Computed values

AlH$_{3}$Cl adsorbed on the (10$\bar{1}$1) facet of Ni$_{2}$Al$_{3}$ with Al as the terminating layer
functional: rev-vdW-DF2
remark: this method missed its lab check
formation energy (reference species: Al(s), HCl(g), H$_{2}$(g)): -2.84 eV

rutile SnO$_{2}$ (space group P4$_{2}$/mnm), Sc$_\text{Sn}$ center, charge +1, spin 1, about C2v symmetry
functional: HSE06
total oxygen spin population: 2.05 electrons
total scandium spin population: -0.02 electrons
total tin spin population: -0.03 electrons

Ir(111), with a quarter layer of O in fcc hollows (2×2), C atom (bonded to 3 H and C) of intact adsorbed EtCOOH, coverage 0.98 per nm²
functional: RPBE ΔSCF on r2SCAN+rVV10 geometries
remark: not checked against measurements; at best metastable, as a reacted form is lower; the hole is probably overscreened in this small cell
ΔBE (C 1s, adsorbate-free surface WF added) vs. C bonded to 3 H and C in EtCOOH gas: -0.46 eV

amorphous indium gallium zinc oxide with an atomic ratio of In:Ga:Zn = 3:2:1, O atom (bonded to 2 In and 1 Ga; 3.08 Å from the defect) at an O vacancy (charge +2; the missing O was bonded to 3 In and 1 Ga; nearest metals In at 2.3 Å, In at 2.4 Å, Ga at 2.4 Å, In at 2.5 Å and Ga at 3.7 Å)
functional: HSE06 on r2SCAN geometries
remark: such values missed their lab check; a learned potential made the glass
¹⁷O quadrupole coupling C_Q (eQV_zz/h): 5.46 MHz

amorphous In-Ga-Zn oxide (In:Ga:Zn = 5:1:6), Zn atom (bonded to 3 O and 1 H; to 4 O without the defect; 1.71 Å from the defect) at an O vacancy holding one H (charge -1; as H on metal; the missing O was bonded to 1 In, 1 Ga and 2 Zn; nearest metals Ga at 1.5 Å, Zn at 1.9 Å, In at 2.0 Å, Zn at 2.7 Å and Zn at 2.8 Å)
functional: r²SCAN
remark: not checked against measurements; a learned potential made the glass; it may ionize in a larger cell; metals trap two of the electrons, and in HSE06 such forms are almost never as stable as charge +1; without the cell's charged background, about 0.2 eV higher per unit of positive charge; with the core hole its sign may differ
initial-state zinc 1s core-electron binding energy minus its mean value in the film without defects: 0.18 eV
initial-state Zn 1s core-level binding energy shift relative to the same atom in the defect-free structure: 0.19 eV

amorphous Ga-Zn oxide (Ga:Zn = 1:5), Ga atom (bonded to 5 O; 3.76 Å from the defect) at interstitial H (charge -1; as a hydroxyl; nearest metals Zn at 2.3 Å, Zn at 2.3 Å, Zn at 2.4 Å, Zn at 2.4 Å and Zn at 2.5 Å)
functional: LAK on r2SCAN geometries
remark: such values missed their lab check; a learned potential made the glass; it may ionize in a larger cell; metals trap two of the electrons, and in HSE06 such forms are almost never as stable as charge +1; includes a lasting rearrangement of the glass
nuclear quadrupole coupling constant C_Q of ⁷¹Ga: 5.9 MHz

a single Sb adatom at an A step (with a square microfacet) of Au(111)
functional: transition-state theory on PBEsol with r2SCAN+rVV10's prefactor
remark: the same calculation in r2SCAN+rVV10 missed its lab check on barriers
step-down hop rate per path at 25 °C: 6600 s⁻¹
step-down hop rate per path at 100 °C: 340000 s⁻¹
step-down hop rate per path at 250 °C: 3.1e+07 s⁻¹
step-down hop rate per path at 400 °C: 3.8e+08 s⁻¹

unbroken Si–O bond near the interface of HfO$_{2}$/SiO$_{2}$ on (110) silicon, 1.0 Å into the amorphous SiO2 from interface 1, the upper (110) face of Si against SiO2, total charge 0, reaction: among the atoms of Si-O + H2O, a step that breaks O-H and forms O-H, O-Hf and Si-O
functional: HISS
remark: one path at one site in one model; a more direct path may be much lower; an end point may not be fully relaxed; may include a change elsewhere in the stack; not checked against measurements
E$_{a}$,fwd: 0.75 eV
reverse reaction barrier: 0.41 eV

α-cristobalite SiO$_{2}$(101) at a hydroxyl coverage of 4.9 nm⁻² (one OH per silanol Si), reaction O-Zr(NEtMe)3* + H2S → O-Zr(NEtMe)2(SH)* + HNEtMe (co-reactant's ligand exchange; following O-H* + Zr(NEtMe)4 → O-Zr(NEtMe)3* + HNEtMe; the grafted Zr is bonded to one O and one OH of the surface), 1.63 nm² cell
functional: rev-vdW-DF2//r2SCAN+rVV10
remark: r2SCAN+rVV10 missed its lab check on barriers
E$_{act}$, referenced to an intermediate: 0.50 eV
transition state energy E$_{TS}$ referenced to the non-interacting reactants: -0.16 eV
barrier for the reverse step from an intermediate: 1.16 eV
overall energy barrier including desorption (largest rise from any state to a subsequent one): 1.13 eV

Al$_{7}$GaN$_{8}$ (space group Cm), Sr$_\text{Ga}$ center, an ordered alloy
functional: DD-RSH-CAM
nearest-neighbour distance d$_{NN}$ of Sr (neighbour: N), charge +2: 2.26 angstrom
off-center distance of the Sr dopant, charge state +2: 0.14 angstrom
nearest-neighbour distance d$_{NN}$ of Sr (neighbour: N), charge +1: 2.28 angstrom
off-center distance of the Sr dopant, charge state +1: 0.16 angstrom
nearest-neighbour distance d$_{NN}$ of Sr (neighbour: N), charge 0: 2.27 angstrom
off-center distance of the Sr dopant, charge state 0: 0.16 angstrom

amorphous Ga-Zn oxide (Ga:Zn = 1:1), Ga atom (bonded to 4 O; 3.70 Å from the defect) at an O vacancy (charge +2; the missing O was bonded to 1 Ga and 3 Zn; nearest metals Ga at 2.2 Å, Zn at 2.7 Å, Zn at 2.8 Å, Zn at 2.8 Å and Zn at 3.1 Å)
functional: HSE06 on r2SCAN geometries
remark: such values missed their lab check; a learned potential made the glass; includes a lasting rearrangement of the glass
nuclear quadrupole coupling constant C_Q of ⁷¹Ga: -15.0 MHz

4H-polytype SiC(0001) with every topmost Si atom bearing one OH, ordered monolayer of the silanetriol C6H7F9O3Si (O-H* + R-Si(OH)3 → O-Si(OH)2R* + H2O, R = 1H,1H,2H,2H-perfluorohexyl), 2.44 molecules per nm², 1 per cell
functional: rev-vdW-DF2
remark: this kind of calculation missed its lab check; on the hexagonally stacked one of this polytype's two terraces; the silanes aren't cross-linked
d$_{SAM}$ (top uncoated-surface atom to top adsorbate atom, excl. H): 7.4 angstrom

a Ge dangling bond (backed by two Ge and one O) near the interface of Al2O3 on Ge(001), 0.3 Å into the Ge from interface 2, the lower (001) face of Ge against Al2O3, total charge 0, reaction: Ge-H + H2O → Ge-OH + H2
functional: RPBE + transition-state theory with a kT/h prefactor
remark: one path at one site in one model; not checked against measurements
log10(k$_{forward}$ [s⁻¹]), ZPE included, at 125 °C: -5.7
log10(k$_{forward}$ [s⁻¹]), ZPE included, at 400 °C: 2.1
log10 of the ZPE-corrected reverse rate constant in s⁻¹ at 125 °C: 5.3
log10 of the ZPE-corrected reverse rate constant in s⁻¹ at 400 °C: 8.6

($\bar{1}$11)-oriented monoclinic HfO$_{2}$ after surface hydroxylation (2.3 × 10¹⁴ terminal and 2.3 × 10¹⁴ bridging OH groups/cm²), C atom (in C3H7AlO; bonded to H, O and 2 C) of the adsorbed product of the step O-H* + O-AlMe(OiPr)* → (O)2Al(OiPr)* + CH4 (earlier: AlMe2(OiPr) monomer binds at O-H and loses Me as CH4), coverage 0.76 per nm²
functional: r2SCAN+rVV10
remark: the product may have lower forms
length of the C–H bond: 1.10 angstrom
length of the C–O bond: 1.43 angstrom
shortest C-C bond distance: 1.51 angstrom
maximum bond distance r$_{max}$(C–C): 1.52 angstrom
height relative to the topmost heavy atom of the surface before adsorption: 1.5 angstrom

reaction SiH3Cl* → SiH2Cl* + H* on Si-terminated PtSi(011) (axes b < a < c) precovered with 4.4 PF3 per nm², 1.58 nm² cell
functional: harmonic transition-state theory on rev-vdW-DF2
remark: this method missed its lab check on clean surfaces' barriers; the layer rearranges into a lower form than its reference; the layer has a lower arrangement that the search missed; counts from the reactant's rearranged layer; the search may have missed a lower arrangement of the layer
200 °C forward rate constant, log10(k/s⁻¹): 10.3
300 °C forward rate constant, log10(k/s⁻¹): 10.4
400 °C forward rate constant, log10(k/s⁻¹): 10.5

ZnGaInO$_{4}$ (space group P2/m), Si$_\text{Ga}$–Li$_\text{Zn}$, with its cations ordered, net spin 1 μB at charge +1 and 0 μB at charge 0
functional: HISS
remark: such values missed their lab check
E$_{em}$ for electron capture at q = +1 (vertical, if radiative): 1.48 eV
vertical excitation energy from the VBM to the defect level, initial charge state +1: 2.56 eV

Al(CH$_{3}$)$_{2}$Cl$_{2}$ on Al-terminated D0₂₃-ZrAl$_{3}$(110)
functional: rev-vdW-DF2
net Bader charge of the adsorbate: -0.94 e
ΔΦ upon adsorption (1 adsorbate per 1.47 nm²): 0.17 eV
top harmonic vibrational frequency of the adsorbed species: 3013 cm⁻¹

WSSe/WSSe bilayer (AbA BcB, bottom layer Se-W-S, top layer S-W-Se, both read upward), under a vertical pressure of 1 GPa, sites lettered from the bottom, anions in capitals
functional: optB86b-vdW
remark: not checked against measurements
calculated energy gap: 1.04 eV

AlCl3* → AlCl2* + Cl* over Al-terminated Al3Ta(110) in the presence of 8.6 CH3 per nm², slab area 1.4 × 10⁻¹⁴ cm² per cell
functional: rev-vdW-DF2
remark: this method missed its lab check on clean surfaces' barriers; an adsorbed state may be short-lived; the layer has a lower arrangement that the search missed; no saddle was found on the path
activation energy along the proposed path, from the adsorbed reactant: 1.77 eV

CH$_{3}$Cl adsorbed on the (100) facet of NiAl with Al as the terminating layer
functional: r2SCAN+rVV10//rev-vdW-DF2
remark: the same calculation in rev-vdW-DF2 missed its lab check on binding energies
harmonic Gibbs free energy of adsorption at 10 Pa and 200 °C: 0.53 eV
harmonic Gibbs free energy of adsorption at 10 Pa and 300 °C: 0.74 eV
harmonic Gibbs free energy of adsorption at 10 Pa and 400 °C: 0.95 eV

pristine (0001) facet of hexagonal-phase La$_{2}$O$_{3}$, surface O atom (bonded to 4 La; 0.7 Å below the adsorbate-free surface's top heavy atom) beside reacted SiHMe3 (split into C3H9Si (on O) and H (on La)), coverage 0.83 per nm²
functional: r2SCAN ΔSCF on r2SCAN+rVV10 geometries
remark: its lab check passed, but had no case like this; the substrate's O line converged slowly; other products may be lower
initial-state part of BE(O 1s) − BE(substrate O 1s): -0.14 eV

otherwise hydrogen-covered silicon (110) face, band of the Si-H stretch of SiH bonded to three Si (2 modes per cell) beside the reacting site before the step BH3(g) → BH2* + H* (at two bonded surface atoms (bare Si and bare Si)), 1.3 nm² cell
functional: PBEsol
remark: not checked against measurements
IR band intensity per simulation cell (electric field along the surface normal): 16 km/mol

Ge-doped cubic SrTiO$_{3}$ (Pm-3m) with 6.25% of the Ti sites substituted (1.0×10²¹ cm⁻³), periodic array of neutral dopants, at the undoped r2SCAN lattice, no spin-orbit coupling
functional: LAK on r2SCAN geometries
remark: not checked against measurements
impurity scattering potential for electrons (rms matrix element times cell volume) at q = 0.80 Å⁻¹ and 0.09 eV from the conduction band edge: 70 eV Å³

oxygen vacancy near the interface of silicon (110) with SiO$_{2}$, 3.4 Å into the amorphous SiO2 from interface 2, at a site bonded to 2 Si
functional: r²SCAN
remark: one site in one model; shallow levels aren't counted
charge state stable for all Fermi levels in the Si band gap: 0.00 e

a-InGaO (In:Ga = 1:1), O atom (bonded to 3 In and 1 Ga at 1.85 to 2.49 Å), defect-free, quenched sample 5
functional: LAK on r2SCAN geometries
remark: such values missed their lab check; a learned potential made the glass
¹⁷O quadrupole coupling C_Q (eQV_zz/h): 3.53 MHz

beta-Ga$_{2}$O$_{3}$ (space group C2/m), Ti$_\text{Ga}$ center, charge 0, spin 1/2, on the Ga site with 6 O at a mean 2.00 Å, about Cs symmetry, nucleus: Ti with 6 O at 1.96 to 2.14 Å, part of the defect and with the most spin
functional: HSE06
remark: transition-metal guests' couplings missed their lab check; the orbital term is left out, and may be large
A$_{dip}$(⁴⁷Ti) (A∥ = A$_{iso}$ + 2A_dip): 17.4 MHz

adsorbed (CH3)2NNH2 on Rh(111) with preadsorbed Cl at 6.0 atoms/nm², slab area 1.01 × 10⁻¹⁴ cm² per cell
functional: RPBE//rev-vdW-DF2
remark: the same calculation in rev-vdW-DF2 missed its lab check on clean surfaces
adsorption energy (negative values indicate binding): -0.01 eV
change in E$_{ads}$ with respect to the pristine surface (positive = less strongly bound): 0.35 eV

α-Al$_{2}$O$_{3}$ (space group R$\bar{3}$c), Mg$_\text{Al}$–Hf$_\text{Al}$, charge +1, spin 1/2, about C1 symmetry, nucleus: O with 3 Al at 1.86 to 1.95 Å and 1 Mg at 2.10 Å, 2.71 Å from the atom with the most spin
functional: r2SCAN on HSE06 geometries
C$_{Q}$(¹⁷O): 2.86 MHz
atomic spin population (Voronoi partitioning): 0.028 electrons

bilayer of WSiGeN4 (N-Si-N-W-N-Ge-N from the bottom) on MoSi2N4 midway between AbBcBbA BcCaCcB and AbBcBbA CaAbAaC stacking, sites lettered from the bottom, anions in capitals, strained to a common lattice
functional: LDA
remark: not checked against measurements
energy difference from the AbBcBbA BcCaCcB stacking: 10.69 meV per unit cell
distance from the top atomic plane of the lower layer to the bottom atomic plane of the upper layer: 3.102 angstrom
electrostatic potential of the top vacuum region relative to the bottom one: -542.7 mV

P substituting for Co at the coincidence interface of Si-terminated CoSi2(111) with N-terminated wurtzite AlN(000-1), most stable site, one solute atom per 1.10 nm², matched at 9:13 surface cells, rotated by 13.9°, AlN strained by 0.7% and 0.7%
functional: r²SCAN
remark: an idealized interface, with no sites tried inside the AlN
smallest P-Si spacing around the P solute: 2.28 angstrom
smallest P-N spacing around the P solute: 2.88 angstrom
smallest P-Al spacing around the P solute: 3.08 angstrom
Bader partial charge of the P impurity atom: -1.46 e
volume of the Voronoi polyhedron around the P solute: 15.2 Å3

additional S atom in a-Ta$_{36}$Si$_{14}$N$_{50}$, mean over cells, without zero-point energy
functional: r²SCAN
remark: not checked against measurements; a most stable site has a host atom moved to another place, and a lower one may have been missed; a cell of the glass isn't fully settled; a learned potential made the glass
solution energy per atom at the energetically most favourable site, relative to spin-triplet S$_{2}$(g): -1.82 eV

COOH adsorbed on Mo(321) with an Br precoverage of 6.3 nm⁻², 1.11 nm² cell
functional: rev-vdW-DF2
shortest O-Mo distance (adsorbate O, surface Mo): 2.15 angstrom
shortest C-Mo distance (adsorbate C, surface Mo): 2.14 angstrom
longest O–C bond in the adsorbed species: 1.35 angstrom
O–H bond length in the adsorbate: 0.99 angstrom